Calculated properties

With DFT-PBE, we obtain for ScTaN2 (P63/mmc) (+0.75% shear strain between [11-20] and [0001]) a mean nearest-neighbour (NN) spacing of 2.205 Å, a shortest Sc nearest-neighbour distance of 2.202 Å and a longest Sc bond length in the first coordination shell of 2.218 Å. With DFT-PBEsol, we obtain for Na$_3$As (Fm-3m) a lowest ω$_{opt}$(Γ) (< 0 if imaginary) of 90.00 cm-1. With DFT-PBEsol, we obtain for Ga$_3$N$_2$As (P3m1) an average DOS within approximately ±0.2 eV of the Fermi level of 0.135 states/eV per atom. With MACE-MPA-0 (machine-learned potential), we obtain for NdZnSbO (P4/nmm) an atomic volume of 21.1 Å^3/atom. With DFT-PBEsol, we obtain for BaZnAsI (Pmm2) an E$_{form}$ of -0.76 eV/atom. With DFT (r2SCAN), we obtain for MgCoGaO$_4$ (Imma) a net magnetic moment μ of 0.00 μ_B/atom. Calculations on Zr$_{10}$AlIn$_6$Sn (P-31m) with SevenNet-l3i5 (machine-learned potential) (remark: without LO-TO splitting) yield an ω$_{max}$(Γ) of 272 cm-1. Calculations on HfSi$_3$O$_8$ (Immm) with DFT-PBE yield a theoretical minimum direct band gap of 3.689 eV. With DFT-PBEsol, we obtain for GeSiO4 (P21) (+0.8% biaxial strain in the (001) plane) an energy relative to the unstrained structure of -0.025 meV atom⁻¹ and a ⟨σ$_∥$⟩ (tension positive) of 0.358 GPa. With SevenNet-0 (machine-learned potential), we obtain for ZrNi$_4$Zn (F-43m) (+0.8% uniaxial strain along [001]) an atomic volume of 13.0 Å^3/atom. Calculations on Tl$_2$CrV$_3$O$_8$ (C2/m) with DFT (r2SCAN) yield a maximum spin magnetic moment on a single atom of 2.950 Bohr magnetons. Calculations on RbAu4Ga6 (P-6m2) with DFT (r2SCAN) yield an average DOS within approximately ±0.4 eV of the Fermi level of 0.294 states/eV per atom.